formula; space group; method; remark; mean electron effective mass [m_e]
In2GaP3; R3, rhombohedral; r²SCAN; -; 0.11
CsRbAu2F8; Imm2, orthorhombic; r²SCAN; doubtful; 2.64
PbSn2S2Se; Cmc21, orthorhombic; OFR2; -; 0.31
Al3NP2; P-4m2; mTASK; -; 0.31
RbAg3Se2; P-3m1, trigonal; PBEsol; -; 0.34
Rb2SnHg2Te4; C2/m, monoclinic; r²SCAN; -; 0.30
Mg2Cd2SeTe3; Amm2, orthorhombic; PBEsol; -; 0.12
Ag2HgSiS2Se2; Fmm2, orthorhombic; TASK; -; 0.20